DFT results

The (010) surface of Co5CuAl6 in Cmmm (6.1 Å film) was studied in vdW-DF2, where its maximum local spin moment equals 0.000 μB.
H on the O site (H_O) (site 2 of 5) in Li4MoO5 in #2 (substituted fraction x = 1/20) was studied in BEEF-vdW (remark: doubtful: differences from other cells or methods may come from unequal k-meshes, smearings or other settings), where its maximum local spin moment equals 0.755 μB.
UNI in P4/nmm was studied in HSE06, where its maximum local spin moment equals 1.933 μB.
Within HSE06, FePt14Ta in #123 is found to have a maximum local spin moment of 3.830 μB.